Calculated properties

rev-vdW-DF2 run on bare wurtzite ZnO(10-10), ordered monolayer of the phosphonic acid C18H39O3P (R-PO(OH)2 → RPO3H* + H*, R = octadecyl, H* on a surface anion), areal density 2.39 nm⁻², 2-molecule supercell (remark: this kind of calculation missed its lab check; such tilts were far too large; protons moved, so the layer isn't quite the equation's product) finished: average tilt of the tails away from the perpendicular to the surface = 64 °
RPBE//r2SCAN+rVV10 run on clean (001) surface of GaAs in the β2(2×4) structure, neutral Zn atom on Ga's site, A = 2.55 nm² per surface cell (remark: r2SCAN+rVV10 missed its lab check; a carrier lies partly on the slab's underside; may include the trapping of the dopant's carrier) finished: segregation energy from the sixth atomic layer to the second atomic layer (a fourfold site) (negative if favourable) = 0.21 eV, segregation energy from the sixth atomic layer to the second atomic layer (a threefold site) (negative if favourable) = -0.11 eV, layer-6-to-layer-4 segregation energy, negative values favour segregation = -0.02 eV
PBEsol run on polar Pca2₁ ZrO2 containing Mg on 3.12% of cation sites together with compensating O-site vacancies on 1.56% of O sites, (001)-oriented film, ε = -3% (biaxial), one Zr31MgO63 special quasirandom structure, monodomain, x1 along the long cell axis, x3 along P referenced to fluorite (remark: not checked against measurements) finished: elastic constant C44 = 78 GPa, elastic constant C55 = 90 GPa, elastic constant C66 = 133 GPa
rev-vdW-DF2 run on C2H6 adsorbed on the Ru (10-11) facet (remark: this method missed its lab check on binding energies) finished: harmonic ΔG_ads at 200 °C, 10 Pa = 0.64 eV, harmonic ΔG_ads at 300 °C, 10 Pa = 0.84 eV, harmonic ΔG_ads at 400 °C, 10 Pa = 1.04 eV
a mean-field microkinetic model on RPBE//rev-vdW-DF2 (worse than guessing on published processes) run on PtSi deposition on the Si-terminated (011) face of PtSi (indexed with b < a < c) by thermal ALD with successive exposures to PtCl2(CO)2, SiH4 and H2, doses: 10 Pa for 2 s then 100 Pa for 10 s then 100 Pa for 10 s, with 5 s purges (remark: this model missed its lab check; growth from the precursor alone may be false; the model has no sink for the precursor's carbon, so any that stays limits growth; some by-products' volatility is assumed; saturation is unsure, as dense layers rebuild the surface; no growth of PtSi; that may be false, as this functional puts deposition too far uphill; not yet steady) finished: net growth per cycle (GPC) of Pt at 100 °C = 0.00 atoms/nm², net growth per cycle (GPC) of Si at 100 °C = -0.0091 atoms/nm², net growth per cycle (GPC) of Pt at 300 °C = 0.098 atoms/nm², net growth per cycle (GPC) of Si at 300 °C = 0.098 atoms/nm²
r2SCAN+rVV10 with HSE06 band edges run on AlSb (space group F-43m), Hf on Al's site, with the pure elements as reservoirs (remark: not checked against measurements) finished: formation energy (EF = Eg/2) = 1.45 eV, q minimizing the formation energy E_f(q) at EF = Eg/2 above the VBM = 1 e
DLPNO-CCSD(T)/CBS//B3LYP-D4 plus ωB97M-V/SMD solvation run on the aqueous cleavage of the Si-O bond of Si(OH)3-OSiH3 (a cluster model of SiO2) by water, 3 further explicit waters, in pure water, associative path (remark: this method missed its lab check) finished: Gibbs free energy of the reactant complex relative to the separated reactants at 25 °C = 13.2 kJ mol⁻¹, Gibbs free energy of the first intermediate (adduct) relative to the separated reactants at 25 °C = 61.1 kJ mol⁻¹, Gibbs energy ΔG of the 2nd intermediate (addition complex) relative to the infinitely separated reactants at 25 °C = 95.3 kJ mol⁻¹, ΔG(separated reactants → adduct IM3) at 25 °C = 79.8 kJ mol⁻¹, free energy of the Si–O bond-breaking transition state TS4 relative to the isolated reactants at 25 °C = 81.7 kJ mol⁻¹, ΔGPC relative to isolated reactants (T = 25 °C) = 27.4 kJ mol⁻¹
r2SCAN run on As on Ga's site near the interface of Al2O3 on As-terminated In0.5Ga0.5As(001), 2.2 Å into the In0.5Ga0.5As from interface 2, the lower As-terminated (001) face of In0.5Ga0.5As against Al2O3, at a site bonded to 4 As (remark: one site in one model; the same calculation in HSE06 missed its lab check) finished: Fermi level position above the In0.5Ga0.5As VBM where the stable charge state changes between +1 and 0 = 0.10 eV
transition-state theory with Eckart tunneling on PBE0-D3(BJ)//ωB97X-D3(BJ) run on vapor-phase abstraction reaction of SiH3N(CH3)2 with hydrogen atoms producing SiH3N(CH2)(CH3) and H2 finished: log₁₀ of the rate coefficient in cm³ molecule⁻¹ s⁻¹ at 100 °C in the high-pressure limit = -11.0, log₁₀ of the rate coefficient in cm³ molecule⁻¹ s⁻¹ at 200 °C in the high-pressure limit = -10.9, log₁₀ of the rate coefficient in cm³ molecule⁻¹ s⁻¹ at 300 °C in the high-pressure limit = -10.8, log₁₀ of the rate coefficient in cm³ molecule⁻¹ s⁻¹ at 400 °C in the high-pressure limit = -10.7
PBE0-D3(BJ)//ωB97X-D3(BJ) run on gas-phase dissociative electron attachment e⁻ + SnMe(OMe)2 → SnMe(OMe)⁻ + OCH3 (remark: not checked against measurements) finished: Eth (thermochemical, 0 K) = 1.02 eV
CCSD(T)//ωB97X-D3(BJ) run on the gas-phase dissociation LaFCl2 → LaFCl + Cl (remark: not checked against measurements) finished: bond dissociation energy D_0 = 5.29 eV
PBEsol + Boltzmann transport run on monoclinic Al8Mo3 (space group C2/m) (remark: the same calculation in r2SCAN missed its lab check; it has a gap in HSE06, so may be no metal) finished: phonon-limited resistivity at 673 K, xx component, along a = 313 uOhm cm, phonon-limited electrical resistivity along the b axis at 673 K, ρyy = 652 uOhm cm, electron–phonon-limited resistivity ρzz(673 K) = 370 uOhm cm, ρxz at 673 K (phonon-limited) = -97.1 uOhm cm, ρph,avg at 673 K (average over directions) = 377 uOhm cm
ωB97M-V//ωB97X-D3(BJ) run on the gas-phase dissociation GaCl2(SMe)⁻ → GaCl2 + SMe⁻ (remark: not checked against measurements) finished: dissociation energy D_0 = 2.93 eV
r2SCAN+rVV10 run on a 7-layer stack of BN in Ab Bc Ca Ab Bc Ca Ab stacking, sites lettered from the bottom, anions in capitals (remark: not checked against measurements) finished: VBM weight on layer 6 from the bottom = 0.00 %, VBM weight on layer 7 from the bottom = 0.00 %, vacuum-aligned CBM at M (top-side vacuum reference) = -1.074 eV, CBM weight on layer 1 from the bottom = 0.00 %, CBM weight on layer 2 from the bottom = 0.00 %, CBM weight on layer 3 from the bottom = 2 %
LC-ωPBE-D3(BJ)/SMD//B3LYP-D4 run on H3O⁺-assisted cleavage of the Si–N bond by HF in water for the Si(NH2)3-NHCH3 cluster model of SiCN, associative route in 1 M pre-associated etchant with 3 extra explicit solvent waters (remark: this method missed its lab check) finished: Gibbs free energy of the reactant complex relative to the separated reactants at 25 °C = -61.0 kJ mol⁻¹, free energy of the Si–O bond-forming transition state TS1 relative to the isolated reactants at 25 °C = -44.3 kJ mol⁻¹, Gibbs free energy of the first intermediate (adduct) relative to the separated reactants at 25 °C = -89.3 kJ mol⁻¹, Gibbs energy ΔG at 25 °C of transition state 2 (3 hydrogen transfers) referenced to infinitely separated reactants = -75.9 kJ mol⁻¹, Gibbs energy ΔG of the 2nd intermediate (addition complex) relative to the infinitely separated reactants at 25 °C = -110.4 kJ mol⁻¹, ΔG‡ of TS3 (step with 2 H transfers) with respect to the separated reactants at 25 °C = -102.8 kJ mol⁻¹
r2SCAN on r2SCAN+rVV10 geometries run on Si27C18O45H54 supercell representing low-k OSG (SiCOH) with 2 terminal methyls per 3 Si, reaction Si-O + H2O → Si-OH + H-O of one molecule with one Si-O bond, at a typical Si–O–Si linkage of 145°, breaking bond 1.63 Å, target Si bonded to 3 O and 1 C, leaving O to 2 Si (remark: the same calculation in r2SCAN+rVV10 missed its lab check on reaction energies; the glass is a bond-switching model) finished: E(product) − E(empty glass) − E(free molecule) = 0.11 eV
HSE06 run on Ti-doped tetragonal Hf0.5Zr0.5O2 (P42/nmc) with 18.8% of the cation sites substituted, σ = 0, single SQS configuration, Hf13Zr13Ti6O64 (remark: the same calculation in r2SCAN+rVV10 missed its lab check; the tetragonal cell is distorted, and is tetragonal only on average; the cell is held, and may deform if free) finished: mean static relative permittivity at constant strain = 30.5, smallest principal static relative permittivity, strain-clamped = 19.6, intermediate principal static dielectric constant at constant strain = 33.7, largest principal static εr at constant strain = 38.3
rev-vdW-DF2//r2SCAN+rVV10 run on initially bare AlN(10-10), after replacing 3.2 N per nm² by 3 F each, reaction N(surface) + 3/2 F2(g) → 3 F(surface) + 1/2 N2(g), 0.93 nm² cell (remark: not checked against measurements) finished: cumulative average reaction energy up to this coverage, starting from zero = -12.99 eV
r2SCAN with HSE06 band edges + a polaron self-interaction correction run on zinc-blende ZnSe, tin replacing selenium, best-case growth conditions for incorporation, μ_Sn = 0 eV and μ_Se = -1.7 eV with the elemental standard states as zero (remark: not checked against measurements) finished: formation energy (charge -1, Fermi level at VBM) = 4.09 eV
LAK ΔSCF on r2SCAN geometries run on In-Ga-O in the amorphous phase (In:Ga at. ratio 1:1), nearest metal to an H on metal at an O vacancy holding one H (charge +1) (remark: not checked against measurements; a learned potential made the glass; without the cell's charged background, about 0.2 eV higher per unit of positive charge; some sites include a lasting rearrangement of the glass) finished: Ga 2p BE shift vs. the defect-free film's Ga mean (average of 8 Ga sites) = 0.04 eV, minimum Ga 2p core-level shift (CLS) across 8 Ga sites, referenced to the mean Ga binding energy in the defect-free film = -0.26 eV, Ga 2p core-level binding energy shift relative to the Ga average in the defect-free film (maximum over 8 sites where the atom is Ga) = 0.27 eV, mean core-level binding-energy shift ΔEB of Ga 2p (4 sites bonded to 3 O and 1 H, zero at the Ga average of the defect-free film) = -0.01 eV, mean core-level binding-energy shift ΔEB of Ga 2p (4 sites bonded to 4 O and 1 H, zero at the Ga average of the defect-free film) = 0.08 eV, In 3d BE shift vs. the defect-free film's In mean (average of 4 In sites) = 0.09 eV
PBE0-D3(BJ)/SMD//B3LYP-D4 with 12 explicit outer waters run on the aqueous equilibrium [AuBr(H2O)3]²⁺ + Br⁻ ⇌ [AuBr2(H2O)2]⁺ + H2O (remark: the same calculation in ωB97M-V/SMD missed its lab check; the method's mean absolute error on like measurements is 2.2 log units) finished: decadic logarithm of the complexation constant at 25 °C = 7.6
ωB97M-V/SMD//B3LYP-D4 with 12 explicit outer waters run on deprotonation of aqueous [Fe(NH3)2(H2O)4]³⁺ to give [Fe(NH3)2(OH)(H2O)3]²⁺ and H⁺ (remark: this method missed its lab check; the method's mean absolute error on like measurements is 1.6 log units) finished: acid dissociation constant (pKa) at 25 °C = 3.4, ΔG°_rxn(25 °C) = 19.2 kJ mol⁻¹
rev-vdW-DF2//r2SCAN+rVV10 run on Si(001)-(2×1), bare except at the reaction site, reaction SnH2* → SnH* + H* (decomposition of an adsorbed fragment; the group's H moves to a surface Si atom that is two bonds from its site) bridging the two atoms of one dimer (Si and Si), A = 2.36 nm² per surface cell (remark: r2SCAN+rVV10 missed its lab check on barriers; the path was followed in a higher electronic state) finished: activation energy barrier (Ea) = 0.45 eV, reverse activation energy = 1.09 eV
B2GP-PLYP-D3(BJ)//ωB97X-D3(BJ) run on the gas-phase dissociative electron attachment e⁻ + ZnEt(OSiMe3) → ZnEt⁻ + OSiMe3 (remark: not checked against measurements) finished: Eth (thermochemical, 0 K) = 3.91 eV
rev-vdW-DF2//r2SCAN+rVV10 run on F-substituted fluorinated rutile SnO2(110) (1.6 O/nm² replaced, 2 F per O, starting from 4.7 terminal and 4.7 bridge-bonded F/nm²), surface area of 1.29 nm² per cell (remark: a rebuilt layer, which a real surface needn't reach; sensitive to the slab's thickness) finished: change in the vacuum level from the unmodified surface, with potentials aligned deep in the slab = -0.37 eV
r2SCAN on HSE06 geometries run on α-Al2O3 (space group R-3c), F on O's site next to a vacancy of O, charge 0, spin 1/2, about C1 symmetry, nucleus: Al with 3 O at 1.87 to 2.05 Å, with the most spin finished: quadrupole coupling constant CQ(²⁷Al) = -12.3 MHz, Voronoi spin population of the atom = 0.254 electrons
RPBE on r2SCAN geometries run on tetragonal WSi2 (tungsten disilicide) (space group I4/mmm), tin on the silicon sublattice at the (110) stacking fault, R = 1/4[1-11] (remark: not checked against measurements) finished: segregation energy at the site closest to the fault plane (negative = bound) = 0.102 eV, segregation energy at the lowest-energy site near the fault (negative = bound) = -0.010 eV
ωB97M-V//ωB97X-D3(BJ) run on gas-phase dissociation MgH(NHMe)⁻ → MgH + NHMe⁻ (remark: not checked against measurements) finished: dissociation energy D_0 = 2.93 eV
rev-vdW-DF2 run on the reaction MoOCl3* → MoOCl2* + Cl* on Mo/N-terminated β-Mo2N(001) (remark: it probably has a faster way to split) finished: TS Mo···Cl distance (bond cleavage) = 3.16 Å, magnitude of the TS imaginary frequency with the slab atoms held fixed = 107 cm⁻¹, net Bader charge on the adsorbate in the activated complex = -1.50 e, ZPE(TS) − ZPE(reactant state) = -0.02 eV
LDA run on Yb-doped layered hexagonal GaN (16.7% of cation sites, layers held flat), σ = 0, single SQS configuration, Ga40Yb8N48 (remark: not checked against measurements) finished: total energy difference with respect to the wurtzite phase = 340.8 meV per formula unit
r2SCAN on HSE06 geometries run on InGaZnO4 (space group P2/m), interstitial F next to interstitial H, Ga and Zn ordered in rows, charge +1, spin 1/2, about C1 symmetry, nucleus: O with 1 Ga at 1.91 Å and 2 Zn at 2.01 to 2.02 Å, with the most spin (remark: a lower, rearranged state exists) finished: oxygen-17 quadrupole coupling constant (QCC) = -7.02 MHz, Voronoi spin population of the atom = 0.532 electrons
LAK on r2SCAN geometries run on amorphous mixed oxide of indium, gallium and zinc in the atomic proportions 5:1:3, O atom (bonded to 2 In and 2 Zn; 3.20 Å from the defect) at interstitial H (charge -1; as a hydroxyl; nearest metals Zn at 2.6 Å, In at 2.6 Å, Zn at 3.0 Å, In at 3.0 Å and In at 3.2 Å) (remark: such values missed their lab check; a learned potential made the glass; it may ionize in a larger cell; metals trap two of the electrons, and in HSE06 such forms are almost never as stable as charge +1; includes a lasting rearrangement of the glass) finished: ¹⁷O quadrupolar coupling constant C_Q = 1.73 MHz